compound  system  theory  remark  result
amorphous Ga-Zn oxide (Ga:Zn = 2:1)  Zn atom (neighbours O at 1.87, 1.92 and 1.93 Å; nearest metal Ga at 3.01 Å; 2.61 Å from the defect) at an O vacancy (charge +2; the missing O was bonded to 2 Ga and 1 Zn; nearest metals Zn at 2.6 Å, Zn at 3.0 Å, Ga at 3.1 Å, Ga at 3.2 Å and Ga at 3.6 Å)  DFT-r2SCAN  such values missed their lab check; a learned potential made the glass  quadrupole coupling C_Q of ⁶⁷Zn 53.2 MHz; field-gradient asymmetry η 0.16
amorphous gallium zinc oxide with an atomic Ga:Zn ratio of 1:5  Zn atom (bonded to 4 O; 3.20 Å from the defect) at an O vacancy holding one H (charge -1; as H on metal; the missing O was bonded to 5 Zn; nearest metals Zn at 2.0 Å, Zn at 2.0 Å, Zn at 2.2 Å, Zn at 2.4 Å and Zn at 2.5 Å)  DFT-r2SCAN  such values missed their lab check; a learned potential made the glass; it may ionize in a larger cell; metals trap two of the electrons, and in HSE06 such forms are almost never as stable as charge +1  quadrupole coupling C_Q of ⁶⁷Zn -16.7 MHz; field-gradient asymmetry η 0.41
amorphous Ga-Zn oxide (Ga:Zn = 1:1)  Zn atom (bonded to 4 O; 3.88 Å from the defect) at an O vacancy with one H 3.9 Å away (charge -1; as H on metal; the missing O was bonded to 3 Ga; the metals nearest to the vacant site are Ga at 1.3 Å, Ga at 1.5 Å, Zn at 1.8 Å, Zn at 3.2 Å and Zn at 3.3 Å)  DFT-r2SCAN  such values missed their lab check; a learned potential made the glass; metals trap two of the electrons  quadrupole coupling C_Q of ⁶⁷Zn 22.7 MHz; field-gradient asymmetry η 0.50
amorphous indium zinc oxide with an atomic In:Zn ratio of 1:3  Zn atom (bonded to 3 O; to 4 O without the defect; 2.85 Å from the defect) at an O vacancy holding one H (charge +1; as H on metal; the missing O was bonded to 1 In and 3 Zn; nearest metals Zn at 2.0 Å, Zn at 2.1 Å, In at 2.4 Å, Zn at 2.8 Å and Zn at 3.4 Å)  DFT-r2SCAN  such values missed their lab check; a learned potential made the glass  quadrupole coupling C_Q of ⁶⁷Zn 52.4 MHz; field-gradient asymmetry η 0.55
amorphous In-Ga-Zn oxide (In:Ga:Zn = 2:1:3)  Zn atom (bonded to 4 O; 3.90 Å from the defect) at two interstitial H from a split H2 (charge 0; as one H on metal and a hydroxyl; the metals nearest to either H are Zn at 1.7 Å, Zn at 1.8 Å, Zn at 2.2 Å, In at 2.6 Å and In at 2.8 Å)  LAK on r²SCAN geometries  such values missed their lab check; a learned potential made the glass  quadrupole coupling C_Q of ⁶⁷Zn 24.6 MHz
amorphous In-Zn oxide (In:Zn = 1:2)  Zn atom (bonded to 4 O at 1.90 to 2.04 Å), defect-free, quenched sample 4  r²SCAN with semicore states  such values missed their lab check; a learned potential made the glass; the sign means little, as η is near 1  quadrupole coupling C_Q of ⁶⁷Zn -13.0 MHz
amorphous indium zinc oxide with an atomic In:Zn ratio of 1:5  Zn atom (bonded to 4 O at 1.96 to 2.07 Å), no defects, quench #3  r²SCAN with semicore states  such values missed their lab check; a learned potential made the glass  quadrupole coupling C_Q of ⁶⁷Zn 28.6 MHz
amorphous phase of In-Ga-Zn-O with 1:3:6 cation stoichiometry  Zn atom (with a share of the trapped electrons; neighbours O at 1.98, 2.09 and 2.12 Å; nearest metal Zn at 2.55 Å; 1.58 Å from the defect) at an O vacancy (charge 0; the missing O was bonded to 1 In, 1 Ga and 2 Zn; nearest metals Zn at 1.6 Å, Zn at 1.7 Å, In at 2.2 Å, Ga at 2.4 Å and Zn at 2.8 Å)  LAK on r²SCAN geometries  such values missed their lab check; a learned potential made the glass  quadrupole coupling C_Q of ⁶⁷Zn -19.8 MHz; field-gradient asymmetry η 0.70